Calculations on 2H-tungsten(IV) selenide with B3PW91 yield a computed band gap of 1.93 eV. Experimentally, WSe2 (P63/mmc) has a band gap of 1.2 eV (n-type). With DFT (r2SCAN), we obtain for In2PN (No. 156) (at a pressure of 2 GPa) a computed band gap of 0.00 eV. Calculations on α-CsCl (Pm-3m) (at 0.5 GPa) with HSE06@PBE yield a computed band gap of 6.61 eV. Experimentally, CsCl (CsCl type, Pm-3m) at ambient pressure has a band gap of 8.3 eV (mostly low-temperature values). With DFT (PBEsol), we obtain for SnGeCS (No. 160) (at a pressure of 4 GPa) a computed band gap of 0.00 eV. Calculations on Ga4PAs2Sb (No. 38) with r²SCAN+D3(BJ) yield a computed band gap of 0.00 eV. With r²SCAN+D3(BJ), we obtain for trigonal tellurium (No. 152) a computed band gap of 0.30 eV. In the lab, it shows a band gap of 0.34 eV (300 K). Calculations on TiSiN2O (Cc) (+2.4% biaxial strain in the (010) plane) with B3LYP yield a computed band gap of 3.96 eV. With DFT-LDA, we obtain for BiAu (No. 123) a computed band gap of 0.00 eV.